Simulation summary

c-indium oxide, substitutional Cu on the In site, on the 8a site with 6 O neighbours at a mean 2.18 Å by DD-RSH-CAM (remark: this charge state isn't settled) → distance from the Cu atom to its nearest neighbour, O (charge +2) 1.96 Å, displacement of the Cu atom from the lattice site (charge +2) 0.00 Å, distance from the Cu atom to its nearest neighbour, O (charge +1) 1.95 Å, displacement of the Cu atom from the lattice site (charge +1) 0.11 Å, distance from the Cu atom to its nearest neighbour, O (charge 0) 2.04 Å, displacement of the Cu atom from the lattice site (charge 0) 0.00 Å
wurtzite beryllium oxide, interstitial Cu atom by r²SCAN (remark: this charge state isn't settled) → distance from the Cu atom to its nearest neighbour, O (charge -3) 1.79 Å, distance from the Cu atom to its nearest neighbour, Be (charge -4) 1.91 Å
rutile GeO2 (space group P42/mnm), Cu on Ge's site by HSE (remark: this charge state isn't settled) → distance from the Cu atom to its nearest neighbour, O (charge -2) 1.97 Å, displacement of the Cu atom from the lattice site (charge -2) 0.00 Å
fluorite ceria, interstitial Cu atom by HSE → distance from the Cu atom to its nearest neighbour, O (charge +3) 1.82 Å, distance from the Cu atom to its nearest neighbour, O (charge +2) 2.02 Å, distance from the Cu atom to its nearest neighbour, O (charge +1) 2.31 Å
cubic perovskite strontium titanate, substitutional Cu on the Ti site by HSE (remark: this charge state isn't settled) → distance from the Cu atom to its nearest neighbour, O (charge +1) 1.89 Å, displacement of the Cu atom from the lattice site (charge +1) 0.00 Å, distance from the Cu atom to its nearest neighbour, O (charge 0) 1.94 Å, displacement of the Cu atom from the lattice site (charge 0) 0.05 Å, distance from the Cu atom to its nearest neighbour, O (charge -1) 1.99 Å, displacement of the Cu atom from the lattice site (charge -1) 0.00 Å
ferroelectric orthorhombic hafnium oxide, substitutional Cu on the Hf site by DD-RSH-CAM → distance from the Cu atom to its nearest neighbour, O (charge +4) 1.77 Å, displacement of the Cu atom from the lattice site (charge +4) 1.08 Å, distance from the Cu atom to its nearest neighbour, O (charge +3) 1.85 Å, displacement of the Cu atom from the lattice site (charge +3) 0.97 Å, distance from the Cu atom to its nearest neighbour, O (charge +1) 1.87 Å, displacement of the Cu atom from the lattice site (charge +1) 0.46 Å
zircon (ZrSiO4), interstitial Cu atom by HSE → distance from the Cu atom to its nearest neighbour, O (charge +3) 1.89 Å, distance from the Cu atom to its nearest neighbour, O (charge +2) 1.85 Å, distance from the Cu atom to its nearest neighbour, O (charge +1) 1.95 Å, distance from the Cu atom to its nearest neighbour, O (charge -1) 2.09 Å
tetragonal barium titanate (space group P4mm), interstitial Cu atom by HSE (remark: the perfect host is probably unstable at 0 K) → distance from the Cu atom to its nearest neighbour, O (charge +3) 1.81 Å, distance from the Cu atom to its nearest neighbour, O (charge +2) 1.92 Å, distance from the Cu atom to its nearest neighbour, O (charge +1) 2.03 Å